* C11b Zr<sub>2</sub>Pd: PBEsol lattice constant a 3.308 Å, lattice constant c 10.644 Å; vs observed: a = 3.299, c = 10.88 Å (C11b)
* clean InN(10-10) surface, reaction Ga(CH3)3(g) → Ga(CH3)2* + CH3* (dissociative adsorption; Ga(CH3)2 goes to the N atom and CH3 to the In atom) at two bonded surface atoms (bare In and bare N), 1.61 nm² slab cell: r²SCAN+rVV10 Bader charge of the reacting In atom at the transition state 1.54 e, Bader charge of the reacting N atom at the transition state -1.56 e, Bader charge of the reacting Ga atom at the transition state 1.39 e, Bader charge of the reacting C atom at the transition state -0.45 e
* a-In–Ga–Zn–O with cation ratio In:Ga:Zn = 4:2:3, In atom (bonded to 4 O and 1 H; to 5 O without the defect; 2.09 Å from the defect) at an O vacancy holding two H (charge 0; as two H on metals; the missing O was bonded to 2 In and 2 Ga; nearest metals Ga at 1.7 Å, Ga at 2.2 Å, In at 2.4 Å, In at 2.4 Å and Zn at 3.6 Å): HSE06 on r²SCAN geometries (remark: such values missed their lab check, which had only other elements; a learned potential made the glass) quadrupole coupling C_Q of ¹¹⁵In -76 MHz
* Ti(OMe)4 adsorbed on hydroxylated monoclinic ZrO2(-111), with 4.5 bridging OH per nm², coverage 0.75 per nm², intact: r²SCAN+rVV10 (remark: a bond of the surface opens) shortest bond from adsorbate O to surface Zr 2.19 Å, shortest bond from adsorbate Ti to surface O 2.03 Å, shortest hydrogen bond (O-H···O, from the surface's H to the acceptor) 1.65 Å, largest change in Ti-O bond length on adsorption 0.167 Å, largest change in C-O bond length on adsorption 0.020 Å
* a-C:H with 36 at.% H (modeled as C<sub>96</sub>H<sub>54</sub>), reaction C=C + H2O → C(OH)-CH of one molecule with one C=C bond, at one 1.35 Å bond picked for a low transition state, with the attacked C bonded to 3 C, and the double bond's other C to 3 C at angles of 109° and 115° to the bond: r²SCAN on r²SCAN+rVV10 geometries (remark: not checked against measurements; the glass is a bond-switching model) energy of the molecule beside the bond before it reacts (relative to the free gas and the empty glass) -0.01 eV
* SiO<sub>2</sub> on the Si<sub>3</sub>N<sub>4</sub> substrate, N atom (bonded to 3 Si at 1.73 to 1.79 Å; 4.9 Å from the defect's centre; 3.1 Å into the amorphous Si3N4 from the interface) at an O vacancy (charge 0; 0.4 Å into the amorphous Si3N4 from the interface) in a stack: HSE06 ΔSCF (remark: atoms' shifts narrowly missed their lab check; one small model of the interface) core-level N 1s binding-energy shift (relative to the same atom without the defect) -0.03 eV
* RuAl in Pm-3m, No. 221, free-standing (111) slab, 1.81 nm thick,, 21 atomic layers, Al-terminated on both sides, T = 300 K, transport along [1-21]: PBEsol on rescaled r²SCAN geometries (remark: not checked against measurements) ballistic conductance per width 18.7 G₀/nm, ballistic conductance per cross-sectional area 0.804 ×10¹⁵ S/m², ratio to the bulk's ballistic conductance per area 0.585, ratio to the bulk's conductivity (at the same constant relaxation time) 0.329
* neutral Pd atom interacting with a neutral Tl atom in vacuum, lowest of the calculated electronic states: scalar-relativistic r²SCAN highest occupied orbital energy (0.4 Å apart) -5.27 eV, highest occupied orbital energy (0.45 Å apart) -4.87 eV, highest occupied orbital energy (0.5 Å apart) -5.69 eV, highest occupied orbital energy (0.6 Å apart) -3.00 eV, highest occupied orbital energy (0.7 Å apart) -2.49 eV, highest occupied orbital energy (0.8 Å apart) -3.42 eV
* bare Ru(0001), C atom (in C2H5Ga; bonded to 3 H and C) of reacted GaEt3 (split into C2H5Ga (on Ru) and 2 × C2H5 (on Ru)), coverage 0.99 per nm²: r²SCAN+rVV10 (remark: other products may be lower) bond length C-H 1.09 Å, bond length C-C 1.53 Å, height above the adsorbate-free surface's top heavy atom 4.2 Å
* Ga<sub>0.75</sub>Sc<sub>0.25</sub>N with 12.5% cation-site B doping in the layered-hexagonal (h-BN-type) phase, layers held planar, unstressed, disorder represented by a single Ga<sub>30</sub>Sc<sub>12</sub>B<sub>6</sub>N<sub>48</sub> quasirandom cell: r²SCAN+rVV10 effective coordination number of N 2.8, mean bond length of N 1.812 Å
* SiCl-covered Ru/Si-terminated RuSi(110) in the CsCl structure, simulation cell of 0.97 nm² in the surface plane: rev-vdW-DF2 (remark: the surface itself rearranges) work function (12.3 per nm²) 5.43 eV, mean Bader charge per adsorbate (12.3 per nm²) 0.24 e
* surface-bound Al(CH<sub>3</sub>CH(CH<sub>2</sub>)CH<sub>3</sub>)(CH<sub>3</sub>) on the (110) facet of gamma-phase TiAl terminated by aluminum atoms: rev-vdW-DF2 (remark: this method missed its lab check; some starts fell apart, so it may be short-lived) formation energy (against Al(s), CH4(g) and H2(g)) 2.13 eV
* gas-phase reaction TiCp2HMe → TiCp2 + CH4: ωB97M-V//PBE0-D3(BJ) (remark: not checked against measurements; the products need a change of spin) activation enthalpy at 298 K (one step) 59.4 kJ/mol, Gibbs energy of activation at 298 K and 1 bar (one step) 62 kJ/mol, Gibbs energy of activation at 500 K and 1 bar (one step) 64 kJ/mol, Gibbs energy of activation at 700 K and 1 bar (one step) 67 kJ/mol
* α-Al<sub>2</sub>O<sub>3</sub>, Ag interstitial defect: DD-RSH-CAM (remark: a lower state may be missing; the guest may have taken a host atom's site; the carriers may be the host's own; this method missed its lab check on levels) emission width at 300 K (electron capture at charge +2) 0.88 eV
* gas-phase reaction Ti(vinyl)(NMe2)3 → TiH(NMe2)3 + C2H2: transition-state theory on r²SCAN-D4//PBE0-D3(BJ) (remark: not checked against measurements) log10 of the high-pressure rate constant in s⁻¹ (200 °C) -9.6, log10 of the high-pressure rate constant in s⁻¹ (300 °C) -5.6, log10 of the high-pressure rate constant in s⁻¹ (400 °C) -2.8
* GeSi3 in P-4m2, Mg on Ge's site, an ordered alloy, with the pure elements as reservoirs: rev-vdW-DF2 with HSE06 band edges (remark: not checked against measurements) formation energy with Fermi level in mid gap 2.42 eV, most stable charge with Fermi level in mid gap -1 e
* the gas-phase ion-pair formation e⁻ + HCOOMe → O2CH⁻ + CH3⁺ + e⁻, parent molecule: methyl formate: r²SCAN-D4//ωB97X-D3(BJ) (remark: not checked against measurements) thermochemical threshold energy at 0 K 10.30 eV
* amorphous In-Ga-Zn oxide (In:Ga:Zn = 10:1:1), In atom (with a share of the trapped electrons; neighbours O at 2.10, 2.12, 2.15 and 2.28 Å; nearest metal In at 2.87 Å; 1.85 Å from the defect) at an O vacancy (charge 0; the missing O was bonded to 3 In; nearest metals In at 1.5 Å, In at 1.9 Å, In at 2.6 Å, In at 3.0 Å and In at 3.5 Å): HSE06 ΔSCF on r²SCAN geometries (remark: not checked against measurements; a learned potential made the glass) core-level In 3d binding-energy shift (relative to its element's mean in the defect-free film) -0.10 eV
* Si(100)-(2×1):Cl surface (one Cl per dimer atom) after substitution of F for Cl at 0.8 sites/nm², recoil ejection of F from the surface, T = 0 K, cell area A = 1.18 nm², outward recoil ⊥ surface, F bound to 1 surface Si, height −0.44 Å relative to the topmost atom: PBEsol on r²SCAN geometries (remark: the same calculation in r2SCAN missed its lab check on differences between elements' cohesive energies) frozen-atom removal energy (to take neutral F far away with every atom frozen) 6.11 eV
* Lu<sub>2</sub>Pt in Pnma, No. 62, relaxed using the r2SCAN functional, b the shortest axis and c the longest: r²SCAN + SOC ballistic conductance per area (across the (001) plane) 0.252 ×10¹⁵ S/m², ballistic conductance per area (across the (100) plane) 0.205 ×10¹⁵ S/m², ballistic conductance per area (across the (010) plane) 0.378 ×10¹⁵ S/m², ballistic conductance per area (across the (110) plane) 0.337 ×10¹⁵ S/m², ballistic conductance per area (across the (101) plane) 0.217 ×10¹⁵ S/m², ballistic conductance per area (across the (011) plane) 0.350 ×10¹⁵ S/m²
* MoSi2, (110) surface, C11b structure, unreconstructed: RPBE on rescaled PBEsol geometries (remark: not checked against measurements) surface energy 2.02 J/m²
* a-In–Ga–Zn–O with cation ratio In:Ga:Zn = 4:1:1, In atom (neighbours O at 2.15, 2.15, 2.20 and 2.48 Å; nearest metal Zn at 2.93 Å; 3.68 Å from the defect) with the most spin in its sphere at an O vacancy holding one H (charge 0; as H on metal; the missing O was bonded to 3 In and 1 Zn; nearest metals Zn at 1.6 Å, In at 2.1 Å, In at 2.2 Å, In at 3.6 Å and In at 3.6 Å): r2SCAN (remark: a learned potential made the glass; this form is never the stable one in HSE06) net s spin on the atom (in its PAW sphere) 0.145 electrons, net p spin on the atom (in its PAW sphere) 0.089 electrons, net d spin on the atom (in its PAW sphere) 0.002 electrons
* a Si dangling bond (backed by one Ge, one O and one Si) near the interface of HfO2/SiO2 on Si0.75Ge0.25(001) strained to Si, 0.6 Å into the Si0.75Ge0.25 from interface 1, the upper (001) face of Si0.75Ge0.25 against SiO2, total charge +1, reaction: Si-H → bare Si + H in a nearby bond: r2SCAN (remark: one path at one site in one model; only H's modes are counted; the same calculation in HSE06 missed its lab check) zero-point correction to the forward barrier (with hydrogen) -0.077 eV, zero-point correction to the forward barrier (with deuterium) -0.055 eV, zero-point correction to the reverse barrier (with hydrogen) -0.060 eV, zero-point correction to the reverse barrier (with deuterium) -0.042 eV, zero-point correction to the reaction energy (with hydrogen) -0.018 eV, zero-point correction to the reaction energy (with deuterium) -0.012 eV
* the gas-phase dissociative ionization e⁻ + La(iPrCp)2 → La(iPrCp)⁺ (rearranged) + iPrCp + 2 e⁻: B2GP-PLYP-D3(BJ)//ωB97X-D3(BJ) (remark: not checked against measurements) thermochemical threshold energy at 0 K 9.02 eV
* gas-phase reaction Co(CO)4 → Co(CO)3 + CO: CCSD(T)//PBE0-D3(BJ) (remark: the same calculation in ωB97M-V missed its lab check) reaction enthalpy at 298 K 140.6 kJ/mol
* borophosphosilicate glass with three B and two P to 14 Si (modelled as Si28B6P4O75), reaction P=O + NH3 → P(NH2)-OH of one molecule with one P=O bond, at one 1.45 Å bond picked as typical, with the attacked P bonded to O at 1.45, O at 1.56, O at 1.56 and O at 1.58 Å, and the double bond's O to 1 P, in the product: r²SCAN+rVV10 (remark: the glass is a bond-switching model) Bader charge of the attacked P 3.74 e, Bader charge of the double bond's O -1.45 e, Bader charge of the molecule's N -1.47 e, Bader charge of the transferred H 0.70 e
* wurtzite GaN alloyed with Sc at 33.3% of the cation sites, Ga<sub>32</sub>Sc<sub>16</sub>N<sub>48</sub> SQS (one configuration), (0001) film strained biaxially by +1%, homogeneous +P to -P or reverse switching through the layered hexagonal structure: r²SCAN+rVV10 volume per cation site (at the transition state) 22.86 Å³, c/a ratio (at the transition state) 1.427, computed band gap (at the transition state) 2.38 eV
* gaseous CoI⁺, quartet, cation of: cobalt monoiodide: ωB97X-D3(BJ) Co-I distance 2.363 Å
* gaseous SiF2(OiPr), name: difluoro(isopropoxo)silicon: ωB97M-V//ωB97X-D3(BJ) change in the cation's energy on relaxing from the neutral's geometry -1.63 eV, change in the anion's energy on relaxing from the neutral's geometry -0.89 eV
* H interstitial in amorphous In-Ga-O (In:Ga = 1:1), S1 (180-atom structural model): HISS + transition-state theory with r²SCAN prefactors (remark: a learned potential made the glass; the activation energy is too high, to judge by measurements; the highest saddle's energy is only estimated) log10 of the defect's diffusivity in cm²/s (charge +1, at 100 °C) -23.4, log10 of the defect's diffusivity in cm²/s (charge +1, at 200 °C) -18.6, log10 of the defect's diffusivity in cm²/s (charge +1, at 300 °C) -15.5, log10 of the defect's diffusivity in cm²/s (charge +1, at 400 °C) -13.3
* clean Cu(111), reaction HfCp(NMe2)3 → Hf(C5H5)(NMe2)2* + NMe2* (HfCp(NMe2)3 = (cyclopentadienyl)tris(dimethylamido)hafnium) at a full inhibitor layer of butyl(dimethylamino)dimethylsilane (bound by SiMe2(nBu)(NMe2) → SiC8H20N* + ½ H2; 1.3 per nm²), less one molecule per cell,, 1.48 nm² slab cell, gas phase at 10 Pa: transition-state theory on r²SCAN+rVV10 (remark: not checked against measurements; the inhibitors move aside, over an unknown barrier; the product can fall back, so it assumes a further step that takes 1 s; with estimated vibrations) log10 of the net rate per site in s⁻¹, ignoring competing reactions (150 °C) -2.1, log10 of the net rate per site in s⁻¹, ignoring competing reactions (250 °C) -4.8, log10 of the net rate per site in s⁻¹, ignoring competing reactions (350 °C) -6.8
* hydroxylated monoclinic HfO<sub>2</sub>(-111) surface (2.3 terminal OH/nm², 2.3 bridging OH/nm²), surface Hf atom (bonded to 6 O, and to O of the adsorbate; 1.6 Å below the adsorbate-free surface's top heavy atom) beside intact adsorbed O3, surface coverage 0.76 nm⁻²: r²SCAN+rVV10 shortest bond length Hf-O 2.03 Å, longest bond length Hf-O 2.21 Å, bond length Hf-O (to the adsorbate) 2.32 Å